Simulation summary

* Si₃C₅ in No. 215: PBE0 theoretical VBM–CBM gap 3.0 eV